Simulation summary

We ran r2SCAN meta-GGA on an O atom (bonded to 3 In and 1 Zn; 2.83 Å from the defect) at interstitial H (charge +1; as a hydroxyl; nearest metals Zn at 2.4 Å, In at 2.5 Å, In at 2.6 Å, In at 2.7 Å and In at 3.0 Å) in amorphous InGaZnO_x (In/Ga/Zn molar ratio 5/1/6) (remark: not checked against measurements; a learned potential made the glass; the structure isn't a minimum in HSE06; without the cell's charged background, about 0.2 eV higher per unit of positive charge; with the core hole its sign may differ) and found that its initial-state O 1s binding-energy shift (relative to its element's mean in the defect-free film) is 0.07 eV and its initial-state O 1s binding-energy shift (relative to the same atom without the defect) is 0.11 eV.
When an O atom (bonded to 3 In; 3.30 Å from the defect) at an O vacancy (charge 0; the missing O was bonded to 4 In; nearest metals In at 1.9 Å, In at 2.0 Å, In at 2.4 Å, In at 2.5 Å and In at 3.6 Å) in amorphous In2O3 is calculated with r2SCAN meta-GGA (remark: not checked against measurements; a learned potential made the glass; it may ionize in a larger cell; with the core hole its sign may differ), the initial-state O 1s binding-energy shift (relative to its element's mean in the defect-free film) is 0.29 eV and the initial-state O 1s binding-energy shift (relative to the same atom without the defect) is 0.06 eV.
We ran r2SCAN meta-GGA on an O atom (bonded to 1 In, 1 Ga and 2 Zn; 1.98 Å from the defect) at an O vacancy (charge +2; the missing O was bonded to 2 In and 2 Zn; nearest metals Zn at 1.8 Å, Zn at 2.0 Å, In at 2.4 Å, In at 2.4 Å and Ga at 3.1 Å) in amorphous InGaZnO_x (In/Ga/Zn molar ratio 5/1/3) (remark: not checked against measurements; a learned potential made the glass; includes a lasting rearrangement of the glass; without the cell's charged background, about 0.2 eV higher per unit of positive charge; with the core hole its sign may differ) and found that its initial-state O 1s binding-energy shift (relative to its element's mean in the defect-free film) is 0.15 eV and its initial-state O 1s binding-energy shift (relative to the same atom without the defect) is -0.47 eV.
When an O atom (bonded to 3 In and 1 Ga; 3.26 Å from the defect) at interstitial H (charge +1; as a hydroxyl; nearest metals In at 2.4 Å, In at 2.6 Å, In at 2.6 Å, In at 2.8 Å and In at 2.9 Å) in amorphous In-Ga-O with In:Ga = 3:1 is calculated with r2SCAN meta-GGA (remark: not checked against measurements; a learned potential made the glass; without the cell's charged background, about 0.2 eV higher per unit of positive charge; with the core hole its sign may differ), the initial-state O 1s binding-energy shift (relative to its element's mean in the defect-free film) is -0.21 eV and the initial-state O 1s binding-energy shift (relative to the same atom without the defect) is 0.01 eV.
We ran r2SCAN meta-GGA on an O atom (bonded to 1 In and 2 Ga; to 1 In, 2 Ga and 1 Zn without the defect; 3.04 Å from the defect) at interstitial H (charge -1; as a hydroxyl; nearest metals Zn at 2.3 Å, Zn at 2.4 Å, In at 2.6 Å, Ga at 2.6 Å and Ga at 2.7 Å) in amorphous InGaZnO_x (In/Ga/Zn molar ratio 2/3/1) (remark: not checked against measurements; a learned potential made the glass; metals trap two of the electrons, and in HSE06 such forms are almost never as stable as charge +1; includes a lasting rearrangement of the glass; without the cell's charged background, about 0.2 eV higher per unit of positive charge; with the core hole its sign may differ) and found that its initial-state O 1s binding-energy shift (relative to its element's mean in the defect-free film) is -0.53 eV and its initial-state O 1s binding-energy shift (relative to the same atom without the defect) is -1.09 eV.
When an O atom (bonded to 1 In and 2 Ga; 3.08 Å from the defect) at an O vacancy (charge +2; the missing O was bonded to 4 In; nearest metals In at 2.3 Å, In at 2.5 Å, In at 2.6 Å, In at 2.9 Å and In at 3.2 Å) in amorphous InGaZnO_x (In/Ga/Zn molar ratio 3/2/1) is calculated with r2SCAN meta-GGA (remark: not checked against measurements; a learned potential made the glass; without the cell's charged background, about 0.2 eV higher per unit of positive charge; with the core hole its sign may differ), the initial-state O 1s binding-energy shift (relative to its element's mean in the defect-free film) is 0.41 eV and the initial-state O 1s binding-energy shift (relative to the same atom without the defect) is 0.38 eV.
We ran r2SCAN meta-GGA on an O atom (bonded to 1 In and 2 Ga; 3.07 Å from the defect) at an O vacancy with one H 2.5 Å away (charge +1; as H on metal; the missing O was bonded to 3 Ga; the metals nearest to the vacant site are Ga at 1.8 Å, Ga at 2.2 Å, Ga at 2.3 Å, Zn at 2.8 Å and Ga at 3.1 Å) in amorphous InGaZnO_x (In/Ga/Zn molar ratio 1/4/1) (remark: not checked against measurements; a learned potential made the glass; without the cell's charged background, about 0.2 eV higher per unit of positive charge; with the core hole its sign may differ) and found that its initial-state O 1s binding-energy shift (relative to its element's mean in the defect-free film) is 0.26 eV and its initial-state O 1s binding-energy shift (relative to the same atom without the defect) is -0.11 eV.
We ran r2SCAN meta-GGA on an O atom (bonded to 3 In and 1 Zn; 3.02 Å from the defect) at an O vacancy (charge +2; the missing O was bonded to 3 In; nearest metals In at 2.3 Å, In at 2.5 Å, In at 3.2 Å, In at 3.6 Å and In at 3.7 Å) in amorphous In-Zn oxide (In:Zn = 5:1) (remark: not checked against measurements; a learned potential made the glass; includes a lasting rearrangement of the glass; without the cell's charged background, about 0.2 eV higher per unit of positive charge; with the core hole its sign may differ) and found that its initial-state O 1s binding-energy shift (relative to its element's mean in the defect-free film) is 0.33 eV and its initial-state O 1s binding-energy shift (relative to the same atom without the defect) is 0.21 eV.
When an O atom (bonded to 2 Ga and 1 Zn; 3.63 Å from the defect) at an O vacancy holding two H (charge +2; as one H on metal and a hydroxyl; the missing O was bonded to 2 Ga and 1 Zn; nearest metals Ga at 1.7 Å, Zn at 2.0 Å, Ga at 2.5 Å, Zn at 2.9 Å and Ga at 3.1 Å) in amorphous Ga-Zn oxide (Ga:Zn = 2:1) is calculated with r2SCAN meta-GGA (remark: not checked against measurements; a learned potential made the glass; includes a lasting rearrangement of the glass; without the cell's charged background, about 0.2 eV higher per unit of positive charge; with the core hole its sign may differ), the initial-state O 1s binding-energy shift (relative to its element's mean in the defect-free film) is 0.30 eV and the initial-state O 1s binding-energy shift (relative to the same atom without the defect) is -0.21 eV.
When an O atom (bonded to 4 In; 2.49 Å from the defect) at an O vacancy holding one H (charge +1; as H on metal; the missing O was bonded to 2 In and 2 Zn; nearest metals Zn at 1.9 Å, In at 2.1 Å, In at 2.2 Å, Zn at 2.7 Å and Zn at 3.4 Å) in amorphous In-Zn-O with In:Zn = 1:2 is calculated with r2SCAN meta-GGA (remark: not checked against measurements; a learned potential made the glass; includes a lasting rearrangement of the glass; without the cell's charged background, about 0.2 eV higher per unit of positive charge; with the core hole its sign may differ), the initial-state O 1s binding-energy shift (relative to its element's mean in the defect-free film) is 0.09 eV and the initial-state O 1s binding-energy shift (relative to the same atom without the defect) is 0.18 eV.
When an O atom (bonded to 3 In and 1 Ga; 3.11 Å from the defect) at interstitial H (charge +1; as a hydroxyl; nearest metals In at 2.5 Å, In at 2.6 Å, In at 2.8 Å, Ga at 2.8 Å and In at 3.1 Å) in amorphous In-Ga-O with In:Ga = 2:1 is calculated with r2SCAN meta-GGA (remark: not checked against measurements; a learned potential made the glass; without the cell's charged background, about 0.2 eV higher per unit of positive charge; with the core hole its sign may differ), the initial-state O 1s binding-energy shift (relative to its element's mean in the defect-free film) is 0.19 eV and the initial-state O 1s binding-energy shift (relative to the same atom without the defect) is 0.04 eV.
We ran r2SCAN meta-GGA on an O atom (bonded to 1 In, 2 Ga and 1 Zn; 2.83 Å from the defect) at interstitial H (charge -1; as H on metal; nearest metals Ga at 1.5 Å, Zn at 2.3 Å, Ga at 3.1 Å, Ga at 3.2 Å and Ga at 3.2 Å) in amorphous InGaZnO_x (In/Ga/Zn molar ratio 1/2/1) (remark: not checked against measurements; a learned potential made the glass; usually not the lowest form at this charge; without the cell's charged background, about 0.2 eV higher per unit of positive charge; with the core hole its sign may differ) and found that its initial-state O 1s binding-energy shift (relative to its element's mean in the defect-free film) is 0.69 eV and its initial-state O 1s binding-energy shift (relative to the same atom without the defect) is 0.07 eV.
When an O atom (bonded to 2 In and 2 Zn; 3.27 Å from the defect) (the higher in shift of 2 such) at an O vacancy with one H 4.2 Å away (charge +1; as H on metal; the missing O was bonded to 3 In and 1 Zn; the metals nearest to the vacant site are In at 2.0 Å, In at 2.3 Å, In at 2.5 Å, Zn at 2.6 Å and Zn at 2.6 Å) in amorphous In-Zn oxide (In:Zn = 1:1) is calculated with r2SCAN meta-GGA (remark: not checked against measurements; a learned potential made the glass; without the cell's charged background, about 0.2 eV higher per unit of positive charge; with the core hole its sign may differ), the initial-state O 1s binding-energy shift (relative to its element's mean in the defect-free film) is 0.24 eV and the initial-state O 1s binding-energy shift (relative to the same atom without the defect) is -0.29 eV.
When an O atom (bonded to 1 Ga and 3 Zn; 3.13 Å from the defect) at an O vacancy holding two H (charge +2; as one H on metal and a hydroxyl; the missing O was bonded to 2 Ga and 1 Zn; nearest metals Ga at 1.7 Å, Ga at 1.9 Å, Zn at 2.3 Å, Zn at 2.7 Å and Ga at 3.4 Å) in amorphous Ga-Zn-O with Ga:Zn = 1:1 is calculated with r2SCAN meta-GGA (remark: not checked against measurements; a learned potential made the glass; without the cell's charged background, about 0.2 eV higher per unit of positive charge; with the core hole its sign may differ), the initial-state O 1s binding-energy shift (relative to its element's mean in the defect-free film) is 0.50 eV and the initial-state O 1s binding-energy shift (relative to the same atom without the defect) is 0.09 eV.
When an O atom (bonded to 3 Ga; 3.64 Å from the defect) at an O vacancy (charge +2; the missing O was bonded to 3 Ga; nearest metals Ga at 2.1 Å, Ga at 2.1 Å, Ga at 2.2 Å, Ga at 3.1 Å and Ga at 3.1 Å) in Ga<sub>2</sub>O<sub>3</sub> (amorphous) is calculated with r2SCAN meta-GGA (remark: not checked against measurements; a learned potential made the glass; without the cell's charged background, about 0.2 eV higher per unit of positive charge; with the core hole its sign may differ), the initial-state O 1s binding-energy shift (relative to its element's mean in the defect-free film) is -0.77 eV and the initial-state O 1s binding-energy shift (relative to the same atom without the defect) is -0.04 eV.
We ran r2SCAN meta-GGA on an O atom (bonded to 2 Ga and 1 Zn; 2.22 Å from the defect) at an O vacancy holding two H (charge 0; as two H on metals; the missing O was bonded to 3 Ga; nearest metals Ga at 1.7 Å, Ga at 1.9 Å, Ga at 2.1 Å, Zn at 2.9 Å and Ga at 3.0 Å) in amorphous Ga-Zn-O with Ga:Zn = 5:1 (remark: not checked against measurements; a learned potential made the glass; with the core hole its sign may differ) and found that its initial-state O 1s binding-energy shift (relative to its element's mean in the defect-free film) is -0.34 eV and its initial-state O 1s binding-energy shift (relative to the same atom without the defect) is -0.07 eV.
When an O atom (bonded to 2 In and 1 Ga; 2.73 Å from the defect) at an O vacancy holding one H (charge -1; as H on metal; the missing O was bonded to 3 In and 1 Zn; nearest metals In at 2.1 Å, In at 2.1 Å, In at 2.4 Å, Zn at 2.4 Å and Zn at 3.0 Å) in InGaZnO<sub>4</sub> (amorphous) is calculated with r2SCAN meta-GGA (remark: not checked against measurements; a learned potential made the glass; it may ionize in a larger cell; metals trap two of the electrons, and in HSE06 such forms are almost never as stable as charge +1; without the cell's charged background, about 0.2 eV higher per unit of positive charge; with the core hole its sign may differ), the initial-state O 1s binding-energy shift (relative to its element's mean in the defect-free film) is -0.39 eV and the initial-state O 1s binding-energy shift (relative to the same atom without the defect) is -0.21 eV.
We ran r2SCAN meta-GGA on an O atom (bonded to 3 In and 1 Ga; 2.65 Å from the defect) at an O vacancy with one H 3.2 Å away (charge -1; as H on metal; the missing O was bonded to 3 In and 1 Ga; the metals nearest to the vacant site are Ga at 1.7 Å, In at 1.8 Å, In at 2.5 Å, Ga at 3.6 Å and Ga at 3.7 Å) in amorphous In-Ga-O with In:Ga = 1:1 (remark: not checked against measurements; a learned potential made the glass; metals trap two of the electrons, and in HSE06 such forms are almost never as stable as charge +1; without the cell's charged background, about 0.2 eV higher per unit of positive charge; with the core hole its sign may differ) and found that its initial-state O 1s binding-energy shift (relative to its element's mean in the defect-free film) is -0.01 eV and its initial-state O 1s binding-energy shift (relative to the same atom without the defect) is -0.06 eV.
We ran r2SCAN meta-GGA on an O atom (bonded to 1 In and 2 Ga; 2.55 Å from the defect) at an O vacancy with one H 2.3 Å away (charge -1; as H on metal; the missing O was bonded to 1 In and 3 Ga; the metals nearest to the vacant site are Ga at 1.6 Å, Ga at 1.7 Å, Ga at 2.3 Å, In at 2.7 Å and Ga at 3.3 Å) in amorphous In-Ga-O with In:Ga = 1:2 (remark: not checked against measurements; a learned potential made the glass; metals trap two of the electrons, and in HSE06 such forms are almost never as stable as charge +1; without the cell's charged background, about 0.2 eV higher per unit of positive charge; with the core hole its sign may differ) and found that its initial-state O 1s binding-energy shift (relative to its element's mean in the defect-free film) is -0.38 eV and its initial-state O 1s binding-energy shift (relative to the same atom without the defect) is -0.16 eV.
When an O atom (bonded to 1 In and 2 Ga; 2.83 Å from the defect) at an O vacancy (charge +2; the missing O was bonded to 3 In and 1 Zn; nearest metals Zn at 2.1 Å, In at 2.3 Å, In at 2.4 Å, In at 2.6 Å and Ga at 3.8 Å) in amorphous InGaZnO_x (In/Ga/Zn molar ratio 3/1/1) is calculated with r2SCAN meta-GGA (remark: not checked against measurements; a learned potential made the glass; without the cell's charged background, about 0.2 eV higher per unit of positive charge; with the core hole its sign may differ), the initial-state O 1s binding-energy shift (relative to its element's mean in the defect-free film) is 1.17 eV and the initial-state O 1s binding-energy shift (relative to the same atom without the defect) is 0.39 eV.
We ran r2SCAN meta-GGA on an O atom (bonded to 2 In and 2 Ga; 3.20 Å from the defect) at an O vacancy holding two H (charge +2; as one H on metal and a hydroxyl; the missing O was bonded to 4 In; nearest metals In at 2.1 Å, In at 2.3 Å, In at 2.5 Å, In at 2.6 Å and Ga at 3.3 Å) in amorphous InGaZnO_x (In/Ga/Zn molar ratio 4/1/1) (remark: not checked against measurements; a learned potential made the glass; without the cell's charged background, about 0.2 eV higher per unit of positive charge; with the core hole its sign may differ) and found that its initial-state O 1s binding-energy shift (relative to its element's mean in the defect-free film) is 0.58 eV and its initial-state O 1s binding-energy shift (relative to the same atom without the defect) is 0.01 eV.
When an O atom (bonded to 1 Ga and 3 Zn; 2.87 Å from the defect) at interstitial H (charge -1; as H on metal; nearest metals Zn at 1.7 Å, Zn at 1.7 Å, Ga at 2.9 Å, Zn at 3.2 Å and Zn at 3.2 Å) in amorphous Ga-Zn-O with Ga:Zn = 1:5 is calculated with r2SCAN meta-GGA (remark: not checked against measurements; a learned potential made the glass; usually not the lowest form at this charge; without the cell's charged background, about 0.2 eV higher per unit of positive charge; with the core hole its sign may differ), the initial-state O 1s binding-energy shift (relative to its element's mean in the defect-free film) is 0.15 eV and the initial-state O 1s binding-energy shift (relative to the same atom without the defect) is -0.40 eV.
We ran r2SCAN meta-GGA on an O atom (bonded to 3 Ga; 3.88 Å from the defect) at an O vacancy (charge 0; the missing O was bonded to 3 Ga; nearest metals Ga at 1.4 Å, Ga at 1.7 Å, Ga at 2.8 Å, Ga at 3.1 Å and Ga at 3.3 Å) in amorphous In-Ga oxide (In:Ga = 1:5) (remark: not checked against measurements; a learned potential made the glass; includes a lasting rearrangement of the glass; with the core hole its sign may differ) and found that its initial-state O 1s binding-energy shift (relative to its element's mean in the defect-free film) is 0.34 eV and its initial-state O 1s binding-energy shift (relative to the same atom without the defect) is -0.07 eV.
We ran r2SCAN meta-GGA on an O atom (bonded to 2 In and 2 Zn; 3.63 Å from the defect) at interstitial H (charge +1; as a hydroxyl; nearest metals Zn at 2.4 Å, In at 2.6 Å, In at 2.8 Å, In at 2.9 Å and In at 3.0 Å) in amorphous In-Zn-O with In:Zn = 2:1 (remark: not checked against measurements; a learned potential made the glass; the structure isn't a minimum in HSE06; without the cell's charged background, about 0.2 eV higher per unit of positive charge; with the core hole its sign may differ) and found that its initial-state O 1s binding-energy shift (relative to its element's mean in the defect-free film) is 0.68 eV and its initial-state O 1s binding-energy shift (relative to the same atom without the defect) is 0.04 eV.
When an O atom (bonded to 3 In; 3.61 Å from the defect) at an O vacancy (charge 0; the missing O was bonded to 3 In; nearest metals In at 2.1 Å, In at 2.2 Å, In at 2.8 Å, In at 3.6 Å and In at 3.6 Å) in amorphous InGaZnO_x (In/Ga/Zn molar ratio 10/1/1) is calculated with r2SCAN meta-GGA (remark: not checked against measurements; a learned potential made the glass; it may ionize in a larger cell; includes a lasting rearrangement of the glass; with the core hole its sign may differ), the initial-state O 1s binding-energy shift (relative to its element's mean in the defect-free film) is -0.31 eV and the initial-state O 1s binding-energy shift (relative to the same atom without the defect) is -0.34 eV.
When an O atom (bonded to 2 In and 1 Zn; 3.86 Å from the defect) at an O vacancy (charge +2; the missing O was bonded to 2 In and 1 Ga; nearest metals Ga at 2.0 Å, In at 2.2 Å, In at 2.5 Å, Ga at 3.3 Å and Zn at 3.6 Å) in amorphous InGaZnO_x (In/Ga/Zn molar ratio 2/1/2) is calculated with r2SCAN meta-GGA (remark: not checked against measurements; a learned potential made the glass; includes a lasting rearrangement of the glass; without the cell's charged background, about 0.2 eV higher per unit of positive charge; with the core hole its sign may differ), the initial-state O 1s binding-energy shift (relative to its element's mean in the defect-free film) is 0.08 eV and the initial-state O 1s binding-energy shift (relative to the same atom without the defect) is -0.21 eV.
When an O atom (bonded to 2 In and 2 Ga; 3.64 Å from the defect) at an O vacancy holding one H (charge -1; as H on metal; the missing O was bonded to 2 In and 1 Ga; nearest metals In at 2.0 Å, In at 2.1 Å, Ga at 2.1 Å, Zn at 2.7 Å and Zn at 3.2 Å) in amorphous InGaZnO_x (In/Ga/Zn molar ratio 2/1/1) is calculated with r2SCAN meta-GGA (remark: not checked against measurements; a learned potential made the glass; it may ionize in a larger cell; metals trap two of the electrons, and in HSE06 such forms are almost never as stable as charge +1; without the cell's charged background, about 0.2 eV higher per unit of positive charge; with the core hole its sign may differ), the initial-state O 1s binding-energy shift (relative to its element's mean in the defect-free film) is 0.82 eV and the initial-state O 1s binding-energy shift (relative to the same atom without the defect) is 0.00 eV.
When an O atom (bonded to 2 In and 2 Zn; 3.67 Å from the defect) at an O vacancy with one H 3.6 Å away (charge -1; as H on metal; the missing O was bonded to 2 In and 2 Zn; the metals nearest to the vacant site are In at 1.8 Å, In at 2.1 Å, Zn at 2.3 Å, Zn at 2.4 Å and In at 3.5 Å) in amorphous InGaZnO_x (In/Ga/Zn molar ratio 1/1/4) is calculated with r2SCAN meta-GGA (remark: not checked against measurements; a learned potential made the glass; it may ionize in a larger cell; metals trap two of the electrons, and in HSE06 such forms are almost never as stable as charge +1; without the cell's charged background, about 0.2 eV higher per unit of positive charge; with the core hole its sign may differ), the initial-state O 1s binding-energy shift (relative to its element's mean in the defect-free film) is -0.37 eV and the initial-state O 1s binding-energy shift (relative to the same atom without the defect) is -0.48 eV.
When an O atom (bonded to 4 Zn; 2.92 Å from the defect) at an O vacancy holding two H (charge +2; as one H on metal and a hydroxyl; the missing O was bonded to 2 Ga and 1 Zn; nearest metals Ga at 1.8 Å, Ga at 1.9 Å, Zn at 2.6 Å, Zn at 3.2 Å and Ga at 3.4 Å) in amorphous In-Ga-Zn oxide (In:Ga:Zn = 1:3:6) is calculated with r2SCAN meta-GGA (remark: not checked against measurements; a learned potential made the glass; without the cell's charged background, about 0.2 eV higher per unit of positive charge; with the core hole its sign may differ), the initial-state O 1s binding-energy shift (relative to its element's mean in the defect-free film) is -0.01 eV and the initial-state O 1s binding-energy shift (relative to the same atom without the defect) is 0.17 eV.
We ran r2SCAN meta-GGA on an O atom (bonded to 2 Ga and 1 Zn; 2.80 Å from the defect) at interstitial H (charge +1; as a hydroxyl; nearest metals Ga at 2.3 Å, Zn at 2.4 Å, Zn at 2.4 Å, Ga at 2.7 Å and Zn at 2.7 Å) in amorphous InGaZnO_x (In/Ga/Zn molar ratio 1/3/2) (remark: not checked against measurements; a learned potential made the glass; without the cell's charged background, about 0.2 eV higher per unit of positive charge; with the core hole its sign may differ) and found that its initial-state O 1s binding-energy shift (relative to its element's mean in the defect-free film) is 0.04 eV and its initial-state O 1s binding-energy shift (relative to the same atom without the defect) is 0.04 eV.